Calculated properties

When CaCl8Ga2 in C2/c is calculated with r2SCAN+rVV10, the magnitude of the Ga quadrupole coupling constant is 5.69 MHz and the highest Ga NQR frequency is 3.07 MHz.

We ran r2SCAN+U+rVV10 on Br8MgMn3 in R-3m and found that its magnitude of the Mn quadrupole coupling constant is 2.92 MHz and its highest Mn NQR frequency is 0.864 MHz.

We ran r2SCAN on CrNi4 in I4/m and found that its magnitude of the Ni quadrupole coupling constant is 7.13 MHz and its highest Ni NQR frequency is 3.81 MHz.

We ran r2SCAN+rVV10 on AsI3Na in C2/m and found that its magnitude of the As quadrupole coupling constant is 170 MHz and its highest As NQR frequency is 86.4 MHz.

We ran r2SCAN on Sr2LaRuO6 in C2/m and found that its magnitude of the La quadrupole coupling constant is 46.4 MHz, its highest La NQR frequency is 9.94 MHz, its Ru-site Vzz is -0.57 ×10²¹ V/m², its Ru quadrupolar asymmetry parameter ηQ is 0.71, its magnitude of the Ru quadrupole coupling constant is 6.34 MHz and its highest Ru NQR frequency is 1.76 MHz.

When MgTiIrIn in P4mm is calculated with r2SCAN, the magnitude of the Ti quadrupole coupling constant is 17.5 MHz, the highest Ti NQR frequency is 3.75 MHz, the In-site Vzz is 0.88 ×10²¹ V/m², the In quadrupolar asymmetry parameter ηQ is 0.00, the magnitude of the In quadrupole coupling constant is 16.4 MHz and the highest In NQR frequency is 2.73 MHz.

We ran r2SCAN on AlB8Hf2Ta in P6/mmm and found that its magnitude of the Ta quadrupole coupling constant is 354 MHz, its highest Ta NQR frequency is 75.9 MHz, its Al-site Vzz is 0.79 ×10²¹ V/m², its Al quadrupolar asymmetry parameter ηQ is 0.00, its magnitude of the Al quadrupole coupling constant is 2.81 MHz and its highest Al NQR frequency is 0.843 MHz.

We ran r2SCAN on Sc2MnGe2 in P4/mbm and found that its magnitude of the Mn quadrupole coupling constant is 28.2 MHz, its highest Mn NQR frequency is 8.45 MHz, its Ge-site Vzz is 8.81 ×10²¹ V/m², its Ge quadrupolar asymmetry parameter ηQ is 0.78, its magnitude of the Ge quadrupole coupling constant is 41.7 MHz and its highest Ge NQR frequency is 6.60 MHz.

We ran r2SCAN on AlCu2Ni in Pmmn and found that its magnitude of the Ni quadrupole coupling constant is 7.54 MHz, its highest Ni NQR frequency is 4.19 MHz, its Al-site Vzz is 0.43 ×10²¹ V/m², its Al quadrupolar asymmetry parameter ηQ is 0.27, its magnitude of the Al quadrupole coupling constant is 1.53 MHz and its highest Al NQR frequency is 0.453 MHz.

When GaPdSb in P42/mmc is calculated with r2SCAN, the magnitude of the Ga quadrupole coupling constant is 9.97 MHz, the highest Ga NQR frequency is 4.98 MHz, the Sb-site Vzz is 4.82 ×10²¹ V/m², the Sb quadrupolar asymmetry parameter ηQ is 0.00, the magnitude of the Sb quadrupole coupling constant is 63.3 MHz and the highest Sb NQR frequency is 19.0 MHz.

When Al2As2Ga2O9 in Pbam is calculated with r2SCAN, the magnitude of the Al quadrupole coupling constant is 4.48 MHz, the highest Al NQR frequency is 1.29 MHz, the As-site Vzz is -26.3 ×10²¹ V/m², the As quadrupolar asymmetry parameter ηQ is 0.01, the magnitude of the As quadrupole coupling constant is 198 MHz and the highest As NQR frequency is 98.8 MHz.

When BGe3Nb5 in P63/mcm is calculated with r2SCAN, the magnitude of the B quadrupole coupling constant is 0.610 MHz and the highest B NQR frequency is 0.305 MHz.

We ran r2SCAN on DyGaPd2 in Pnma and found that its magnitude of the Ga quadrupole coupling constant is 20.4 MHz and its highest Ga NQR frequency is 10.2 MHz.

When AlGd3S7Zn in P63 is calculated with r2SCAN, the magnitude of the Zn quadrupole coupling constant is 44.1 MHz, the highest Zn NQR frequency is 13.2 MHz, the Al-site Vzz is -0.162 ×10²¹ V/m², the Al quadrupolar asymmetry parameter ηQ is 0.00, the magnitude of the Al quadrupole coupling constant is 0.576 MHz and the highest Al NQR frequency is 0.173 MHz.

When In4Ir4Sr3 in I-43m is calculated with r2SCAN, the magnitude of the In quadrupole coupling constant is 400 MHz and the highest In NQR frequency is 66.7 MHz.

When Ga3NbV2 in Cmmm is calculated with r2SCAN, the magnitude of the V quadrupole coupling constant is 4.66 MHz and the highest V NQR frequency is 0.989 MHz.

We ran r2SCAN on GeMn3Pd4 in I4/mmm and found that its magnitude of the Ge quadrupole coupling constant is 4.41 MHz and its highest Ge NQR frequency is 0.735 MHz.

When Ba2NiRhZn6 in R-3m is calculated with r2SCAN, the magnitude of the Ni quadrupole coupling constant is 15.6 MHz, the highest Ni NQR frequency is 7.82 MHz, the Rh-site Vzz is 0.25 ×10²¹ V/m², the Rh quadrupolar asymmetry parameter ηQ is 0.50, the Zn-site Vzz is -11.3 ×10²¹ V/m² and the Zn quadrupolar asymmetry parameter ηQ is 0.09.

We ran r2SCAN+rVV10 on Rb2CaInBr5 in Cmc21 and found that its magnitude of the In quadrupole coupling constant is 127 MHz and its highest In NQR frequency is 21.2 MHz.

When C20H28N8Na2NiO6 in P-1 is calculated with r2SCAN+rVV10, the magnitude of the Ni quadrupole coupling constant is 9.64 MHz and the highest Ni NQR frequency is 4.92 MHz.

We ran r2SCAN on PdRhRuTa in Pmmm and found that its magnitude of the Ru quadrupole coupling constant is 44.3 MHz, its highest Ru NQR frequency is 12.7 MHz, its Rh-site Vzz is 3.22 ×10²¹ V/m², its Rh quadrupolar asymmetry parameter ηQ is 0.60, its Pd-site Vzz is -2.17 ×10²¹ V/m² and its Pd quadrupolar asymmetry parameter ηQ is 0.83.

We ran r2SCAN on Ga2IrSr in Cmcm and found that its magnitude of the Ga quadrupole coupling constant is 39.1 MHz and its highest Ga NQR frequency is 19.6 MHz.

We ran r2SCAN on CuAsSe in P-3m1 and found that its magnitude of the As quadrupole coupling constant is 126 MHz, its highest As NQR frequency is 62.9 MHz, its Se-site Vzz is 41.8 ×10²¹ V/m² and its Se quadrupolar asymmetry parameter ηQ is 0.00.

We ran r2SCAN+U on CrMgO10Si4 in P4/ncc and found that its magnitude of the Cr quadrupole coupling constant is 16.4 MHz, its highest Cr NQR frequency is 8.18 MHz, its Si-site Vzz is -2.77 ×10²¹ V/m² and its Si quadrupolar asymmetry parameter ηQ is 0.30.